When a thin film exposing the (100) face of ZrO$_{2}$ (zirconia) (~9 Å thick, outermost Zr replaced by Ti) is calculated with DFT-PBE, the mean distance to the nearest neighbour is 1.973 Å, the height between the outermost atoms is 7.178 Å and the distance from a replaced site to the nearest atom of the rest of the film is 1.866 Å.